Simulation summary

crystal; system; functional; surface energy relative to the bulk and H2 molecules [J/m²]
germanium (Ge); (001) surface plane, hydrogen-terminated film, 8.5 Å thick; DFT-LDA; 0.276